First-principles data

crystal  symmetry  system  method  remark  result
(111)-oriented cubic Rh3Ni surface  Pm-3m, No. 221  6.4 Å thick film  PBEsol  -  DOS within ~0.2 eV of EF 1.583 states/eV per atom; spin polarisation near the Fermi level -18.83 %; largest atomic spin magnetic moment 0.974 Bohr magnetons
Sc2Mn2Ga2C  C2/m  (010) surface, 4.9 Å film  PBEsol  -  DOS within ~0.2 eV of EF 0.829 states/eV per atom; spin polarisation near the Fermi level -18.20 %; largest atomic spin magnetic moment 2.173 Bohr magnetons
(10-11)-oriented rhombohedral CoPt2Cu2 surface  R-3m, No. 166  6.9 Å thick film  r²SCAN  -  DOS within ~0.2 eV of EF 0.668 states/eV per atom; spin polarisation near the Fermi level -39.57 %; largest atomic spin magnetic moment 2.193 Bohr magnetons
trigonal CoCuSn2  P-3m1, No. 164  -  PBEsol  -  DOS within ~0.2 eV of EF 0.623 states/eV per atom; mean Fermi speed 5.716 10⁵ m/s
tetragonal Ru2PtGa3  P4/mmm, No. 123  -  HSE06  -  DOS within ~0.2 eV of EF 0.239 states/eV per atom
(11-20)-oriented rhombohedral Mg4Ag3Ge surface  R-3m, No. 166  4.7 Å thick film  r²SCAN  -  DOS within ~0.2 eV of EF 0.380 states/eV per atom
(110)-oriented cubic BaMg3 surface  Fm-3m, No. 225  22.0 Å thick film  PBEsol  -  DOS within ~0.2 eV of EF 0.744 states/eV per atom
Sc4Pd2Al  R-3m  (0001) surface, 14.7 Å film  HSE06  -  DOS within ~0.2 eV of EF 0.450 states/eV per atom
VCoAs  Pnma  (001) surface, 10.3 Å film  PBEsol  -  DOS within ~0.2 eV of EF 0.908 states/eV per atom; spin polarisation near the Fermi level -23.27 %; largest atomic spin magnetic moment 1.108 Bohr magnetons
(100)-oriented tetragonal Hf2Al surface  I4/mcm, No. 140  13.5 Å thick film  PBEsol  -  DOS within ~0.2 eV of EF 1.000 states/eV per atom
(100)-oriented tetragonal TiRhPtZn surface  I-4m2, No. 119  10.0 Å thick film  PBEsol  -  DOS within ~0.2 eV of EF 0.771 states/eV per atom
SrRh2O6  P-31m  -  r2SCAN+D3(BJ)-ATM  -  DOS within ~0.2 eV of EF 0.488 states/eV per atom; spin polarisation near the Fermi level -90.89 %; largest atomic spin magnetic moment 0.918 Bohr magnetons
cubic Co (cobalt)  Fm-3m, No. 225  (111)-oriented surface, 6.0 Å thick film  LDA  -  DOS within ~0.2 eV of EF 1.365 states/eV per atom; spin polarisation near the Fermi level -75.69 %; largest atomic spin magnetic moment 1.680 Bohr magnetons
(101)-oriented tetragonal BaLa2O2 surface  I4/mmm, No. 139  12.2 Å thick film  WC  -  DOS within ~0.2 eV of EF 1.081 states/eV per atom
(100)-oriented tetragonal HfRuPdGa surface  I-4m2, No. 119  6.3 Å thick film  HSEsol  -  DOS within ~0.2 eV of EF 0.509 states/eV per atom
MnFe3Co  Imm2  (110) surface, 6.0 Å film  mBEEF  -  DOS within ~0.2 eV of EF 1.078 states/eV per atom; spin polarisation near the Fermi level -67.48 %; largest atomic spin magnetic moment 3.469 Bohr magnetons
(11-20)-oriented trigonal SrCaSi4 surface  P-3m1, No. 164  7.8 Å thick film  r²SCAN  -  DOS within ~0.2 eV of EF 0.327 states/eV per atom
(110)-oriented cubic V3Ir surface  Fm-3m, No. 225  6.3 Å thick film  GAM  -  DOS within ~0.2 eV of EF 1.317 states/eV per atom
orthorhombic WReSe4  Pmmn, No. 59  2D sheet, 3 ML  rVV10  -  DOS within ~0.2 eV of EF 0.430 states/eV per atom
(100)-oriented tetragonal Ir2Zn2B surface  P4/mbm, No. 127  8.5 Å thick film  PBEsol  doubtful  DOS within ~0.2 eV of EF 0.492 states/eV per atom
Y3AgZn2  P4/mmm  (101) surface, 10.1 Å film  PBEsol  -  DOS within ~0.2 eV of EF 1.008 states/eV per atom
(100)-oriented tetragonal Zr2AuAg surface  I4/mmm, No. 139  10.6 Å thick film  HSE06  -  DOS within ~0.2 eV of EF 0.927 states/eV per atom
(110)-oriented cubic VCrRuGa surface  F-43m, No. 216  4.2 Å thick film  SCAN+rVV10  doubtful  DOS within ~0.2 eV of EF 0.650 states/eV per atom; spin polarisation near the Fermi level -21.99 %; largest atomic spin magnetic moment 3.273 Bohr magnetons
(110)-oriented orthorhombic Hf3CuC surface  Cmcm, No. 63  12.6 Å thick film  PBEsol  -  DOS within ~0.2 eV of EF 0.635 states/eV per atom
tetragonal V2S  P4/nmm, No. 129  2D sheet, 2 ML  LDA  -  DOS within ~0.2 eV of EF 0.772 states/eV per atom
orthorhombic Au3Sb2  Pbam, No. 55  -  PBEsol  doubtful  DOS within ~0.2 eV of EF 0.359 states/eV per atom
(100)-oriented monoclinic CaNi3Sb2 surface  C2/m, No. 12  14.2 Å thick film  PBEsol  -  DOS within ~0.2 eV of EF 0.687 states/eV per atom
(101)-oriented tetragonal Hf2Ni surface  I4/mcm, No. 140  10.0 Å thick film  r²SCAN  -  DOS within ~0.2 eV of EF 0.964 states/eV per atom
(001)-oriented cubic PdSbF6 surface  Fm-3m, No. 225  12.5 Å thick film  r2SCAN+SOC  -  DOS within ~0.2 eV of EF 0.768 states/eV per atom
orthorhombic ScMo5  Cmmm, No. 65  -  optPBE-vdW  -  DOS within ~0.2 eV of EF 0.606 states/eV per atom
HfNbCSn  -  (10-10) film, about 8 Å thick, with Ge for the outermost Sn  PBEsol  -  DOS within ~0.2 eV of EF 0.664 states/eV per atom
(10-10)-oriented trigonal HgBi2 surface  P-3m1, No. 164  7.8 Å thick film  HISS+SOC  doubtful  DOS within ~0.2 eV of EF 0.439 states/eV per atom